When Ge1 Si1 Zr2 in P2_1/m, no. 11 is calculated with r2SCAN meta-GGA, the C_abs/V of a small sphere in water (400–700 nm) is 14 μm²/μm³ and the C_abs/V of a small sphere in water (700–1350 nm) is 5.0 μm²/μm³.

We ran r2SCAN+U on O9 V4 in Pnma, no. 62 and found that its C_abs/V of a small sphere in water (400–700 nm) is 4.8 μm²/μm³ and its C_abs/V of a small sphere in water (700–1350 nm) is 4.3 μm²/μm³.

When Al4 Ir1 La1 Rh2 in R-3m, no. 166 is calculated with r2SCAN meta-GGA, the C_abs/V of a small sphere in water (400–700 nm) is 19 μm²/μm³ and the C_abs/V of a small sphere in water (700–1350 nm) is 7.1 μm²/μm³.

When F1 O4 Pa2 in R-3m, no. 166 is calculated with r2SCAN meta-GGA, the C_abs/V of a small sphere in water (400–700 nm) is 0.88 μm²/μm³ and the C_abs/V of a small sphere in water (700–1350 nm) is 7.1 μm²/μm³.

When Ca2Au8Sn in C2/m is calculated with r2SCAN meta-GGA, the C_abs/V of a small sphere in water (400–700 nm) is 21 μm²/μm³ and the C_abs/V of a small sphere in water (700–1350 nm) is 4.0 μm²/μm³.

When Sr2PtSi2 in C2/m is calculated with r2SCAN meta-GGA, the C_abs/V of a small sphere in water (400–700 nm) is 21 μm²/μm³ and the C_abs/V of a small sphere in water (700–1350 nm) is 9.7 μm²/μm³.

We ran r2SCAN meta-GGA on Ag1 B1 Pt2 in Cmcm, no. 63 and found that its C_abs/V of a small sphere in water (400–700 nm) is 16 μm²/μm³ and its C_abs/V of a small sphere in water (700–1350 nm) is 4.6 μm²/μm³.

We ran r2SCAN meta-GGA on Al3 Sn2 Y3 Zn1 in P-62m, no. 189 and found that its C_abs/V of a small sphere in water (400–700 nm) is 11 μm²/μm³ and its C_abs/V of a small sphere in water (700–1350 nm) is 3.2 μm²/μm³.